Simulation summary

Q: What does DFT (r2SCAN) give for AcAs2O6Cl (space group C2/c)?
A: The 4p orbital population per As atom (occupied states) is 1.2, the occupied As 4p band center relative to the valence band maximum is -4.82 eV, the 2p orbital population per O atom (occupied states) is 4.9, the occupied O 2p band center relative to the valence band maximum is -2.29 eV, the 3p orbital population per Cl atom (occupied states) is 5.3 and the occupied Cl 3p band center relative to the valence band maximum is -0.87 eV.

Task: estimate the DFT (r2SCAN) result for Cd3BeO4 (space group Pmn2_1, #31).
Answer: electron density-of-states effective mass 0.20 m_0, conduction band effective density of states N_c at 300 K 2.2e+18 cm^-3, E_CB2 − E_CB1 3.41 eV, effective mass of holes 1.6 m_0, hole DOS mass m_dh 1.8 m_0 and VB effective density of states at 300 K 6e+19 cm^-3

Task: estimate the DFT (r2SCAN) result for RuZn3 (space group Pm-3m).
Answer: ε″ (interband, 3 eV) 9.5 and ε″ (interband, 5 eV) 6.6

Task: estimate the r2SCAN+rVV10 result for LaYTeS (space group R3m, #160).
Answer: 5d orbital population per La atom (occupied states) 2.2, 4f orbital population per La atom (occupied states) 0.2, DOS-weighted average of E − E_F over occupied La 4f states -2.65 eV, 4d orbital population per Y atom (occupied states) 2.1, 5s orbital population per Te atom (occupied states) 1.6 and DOS-weighted average of E − E_F over occupied Te 5s states -12.15 eV

Task: estimate the DFT (r2SCAN) result for Ta3MoMn2 (space group P4/mmm, #123).
Answer: bulk modulus B 243 GPa

Q: What does r2SCAN+rVV10 give for SrRh4Bi12 (space group Im-3, #204)?
A: The volume per atom is 27 Å³/atom.

Q: What does r2SCAN shifted to the HSE06 gap give for Ba3MgRe2N6 (space group P-3m1)?
A: The refractive index n (λ → ∞) is 2.37, the high-frequency dielectric constant ε_∞ is 5.64, the optical constant n at 589 nm is 2.55, the long-wavelength Δn is 0.085, the birefringence at a wavelength of 589 nm is 0.079 and the direct absorption edge (α = 1 μm⁻¹) is 2.84 eV.

Q: What does DFT (r2SCAN) give for arsenopyrite-type RhP2?
A: The hole effective mass at 29 degrees from the crystallographic a direction is 0.31 m_0, the m*_h,b is 0.33 m_0 and the m_h* (29° from c*) is 0.57 m_0.

Q: What does DFT (r2SCAN) give for MgRuSn (space group Imma, #74)?
A: The unscreened Drude plasma energy is 4.23 eV, the smallest principal value of unscreened ħω_p is 3.63 eV, the energy of the lowest-lying plasmon is 15.34 eV, the solar absorptance α_s (opaque) is 47 %, the visible light transmission (VLT) through a 10 nm film is 41 % and the hyperbolic bandwidth is 0.00 eV.

Task: estimate the DFT (r2SCAN) result for Pa4CmO10 (space group R-3m, #166).
Answer: total magnetic moment 0.00 μB per formula unit

Q: What does r2SCAN+rVV10 give for KNa2GaI4 (space group P2/m)?
A: The E(VB) − E(VB−1) is 0.80 eV.

Task: estimate the r2SCAN + spin-orbit coupling result for Ba4SiAs4 (space group P-43n).
Answer: spin splitting ΔE_VB 0.00 meV and spin splitting of the conduction band 0.00 meV

Task: estimate the r2SCAN+rVV10 shifted to the HSE06 gap result for KAgAuBr6 (space group P1).
Answer: refractive index n (λ → ∞) 2.41, high-frequency dielectric constant ε_∞ 5.79, optical constant n at 589 nm 2.35, long-wavelength Δn 1.013, birefringence at a wavelength of 589 nm 1.111 and direct absorption edge (α = 1 μm⁻¹) 1.48 eV

Q: What does DFT (r2SCAN) give for Y3GaN (space group Pm-3m, #221)?
A: The volume per atom is 21 Å³/atom.

Task: estimate the DFT (r2SCAN) result for La4Ag3Au (space group Pm, #6).
Answer: C11 81.7 GPa, C12 48.6 GPa, C13 52.4 GPa, C22 84.6 GPa, C23 42.0 GPa and C33 67.5 GPa

Task: estimate the r2SCAN+rVV10 result for C26H36N4O8Zn (space group P-1).
Answer: C24 -3.2 GPa, C25 0.5 GPa, C26 -2.4 GPa, C34 -10.7 GPa, C35 -3.2 GPa and C36 3.3 GPa

Q: What does hybrid DFT (HSE06) give for Pd2SnSi (space group Pmc21)?
A: The computed band gap is 0.0 eV.

Task: estimate the DFT (r2SCAN) result for LaRh5SbP2 (space group P4/mmm).
Answer: reflectance at a wavelength of 450 nm 48 %, reflectance at a wavelength of 550 nm 48 %, reflectance at a wavelength of 633 nm 49 % and reflectance at a wavelength of 650 nm 48 %

Q: What does DFT (r2SCAN) give for Ca2Si5N8 (space group P2_1, #4)?
A: The bulk modulus B is 147 GPa.

Task: estimate the DFT (r2SCAN) result for ErAu (space group Cmcm, #63).
Answer: shortest Er–Au bond length 2.95 Å

Q: What does DFT (r2SCAN) give for ordered CaIr2Ga1.5Al0.5 (space group P-4m2, #115)?
A: The plasma frequency is 3.87 eV, the rms band velocity at the Fermi level is 5.82 ×10⁵ m/s, the bulk resistivity × electron mean free path is 19.8 ×10⁻¹⁶ Ω m², the minimum plasma frequency is 2.60 eV, the plasma frequency along the direction where it is highest is 4.37 eV and the electrical resistivity times electron mean free path (ρ·λ) for transport along the best axis is 15.7 ×10⁻¹⁶ Ω m².

Q: What does DFT (r2SCAN) give for ScFe4Ga4Al4 (space group I4/mmm)?
A: The net spin moment is 0.6 μ_B/atom.

Q: What does hybrid DFT (HSE06) give for Cs2K2Au2O (space group C2/m)?
A: The computed smallest valence-to-conduction band separation at the same k-point is 2.12 eV, the computed energy gap including spin-orbit interaction is 1.71 eV and the computed E_g^dir (with SOC) is 2.06 eV.

Q: What does hybrid DFT (HSE06) give for Fe3N2 (space group Pbcm, #57)?
A: The computed smallest valence-to-conduction band separation at the same k-point is 0.81 eV.